{"formula": "OH-terminated α-cristobalite SiO₂(101) bearing 4.9 single Si–OH groups per square nanometer", "case": "surface O atom (bonded to H and Si, and to Zr of the adsorbate; level with the adsorbate-free surface's top heavy atom) beside the adsorbed product of the step O-ZrCl3* + H2O → O-ZrCl2(OH)* + HCl (earlier: ZrCl4 binds at O-H and loses Cl as HCl), θ = 0.61 nm⁻²", "xc": "PBEsol ΔSCF on r²SCAN+rVV10 geometries", "remark": "its lab check passed, but had no case like this; the product may have lower forms", "core-level O 1s binding energy (from the vacuum level of the adsorbate-free surface, calibrated to one measured line) [eV]": 539.07, "core-level O 1s binding-energy shift (relative to the substrate's own line) [eV]": 1.13}